Simulation summary

amorphous HfO2 at zero adsorbate coverage, reaction Hf* + H(Me2amd)(g) → Hf(Me2amd)* + H* (on O) (Me2amd = N,N'-dimethylacetamidinate) at a top Hf atom (originally bonded to 5 O), periodic surface cell, 1.19 nm² in area; HSE06-D3(BJ)//r2SCAN+rVV10 (remark: not checked against measurements; one patch of a glass that a learned potential made); energy of reaction for ligand uptake -2.75 eV
fluorinated α-Al2O3(0001) with 10.2 F/nm², reaction AlCl* + F* + SiCl4(g) → AlCl2* + SiFCl3(g) at a top Al atom (originally bonded to 3 F and 3 O), 1.37 nm² supercell with the surface rebuilt; rev-vdW-DF2//r2SCAN+rVV10 (remark: not checked against measurements; a state may be metastable; the starting site has a lower form; the surface has many rebuilt forms, and lower ones may exist); energy of reaction for ligand uptake -0.07 eV
α-AlF3, (11-20) surface, reaction Al* + F* + Sn(acac)2(g) → Al(acac)* + SnF(acac)(g) at a top Al atom (originally bonded to 5 F), periodic surface cell, 1.39 nm² in area; RPBE//r2SCAN+rVV10 (remark: not checked against measurements); energy of reaction for ligand uptake -1.19 eV
ZrF4(100) in the β phase, reaction Zr(NH3)* + NH3(g) → Zr(NH3)2* at a top Zr atom (originally bonded to 6 F), periodic surface cell, 1.54 nm² in area; HSE06-D3(BJ)//r2SCAN+rVV10 (remark: not checked against measurements); energy of reaction for ligand uptake -1.04 eV